Calculated properties

DFT-LDA predicts that Sc₂O₂Se (#139) has a hole mass (harmonic mean over directions) of 0.478 m_e, a shear modulus (Hill average) of 41.69 GPa, a Young's modulus (Hill average) of 111.7 GPa, an elastic constant C11 of 261.9 GPa and an elastic constant C12 of 69.47 GPa.

PBE+rVV10L+U predicts that ilmenite-type NiMnO₃ (#148) ((0001) plane strained biaxially by +1.6%) has a magnetic moment of 0.20 μB/atom. Experiment gives unstrained NiMnO3 (R-3) a saturation moment per atom of 0.088 μB (298 K, room temperature, not ground state).